Simulation summary

| Formula | Space group | System | Functional | Result |
|---|---|---|---|---|
| Ni3AuCu2In2 | Amm2 | - | DFT (r2SCAN) | average DOS within approximately ±0.2 eV of the Fermi level 0.488 states/eV per atom |
| Mg2SnCdSe4 | C2/m | - | PET-OMat-S+D3(BJ) (machine-learned potential) | arithmetic mean of the Voigt and Reuss shear moduli 33.89 GPa; isotropic Young's modulus in the Voigt–Reuss–Hill (VRH) scheme 86.18 GPa; polycrystalline Poisson's ratio ν (Hill average) 0.271; longitudinal sound velocity v_l (polycrystalline) 4.426 km s⁻¹; isotropic aggregate V_S 2.479 km s⁻¹; Θ_D (elastic) 291.4 K |
| Al2Zr2TeSe | P4mm | +2% biaxial strain in the (110) plane | OFR2 | atomic volume 21.8 Å^3/atom |
| ZrTaPt8 | Cmmm | - | DFT (r2SCAN) | calculated electronic band gap 0.00 eV |
| HfZr2TiN4 | Pmm2 | - | MACE-MPA-0 (machine-learned potential) | E − E(Pmmm ordering) -13.16 meV/atom |
| InGa3P2Sb2 | Cmm2 | - | MACE-MPA-0 (machine-learned potential) | E_form -0.21 eV/atom |
| antifluorite potassium hexabromoosmate | - | uniaxial [111] strain of +1% | MACE-MPA-0 (machine-learned potential) | E_strained − E_unstrained 0.142 meV/atom; axial stress under uniaxial loading (tensile positive) 0.133 GPa |
| RhBiSe | P2_13 | 3 GPa | hybrid DFT (HSE06) | calculated electronic band gap 0.73 eV |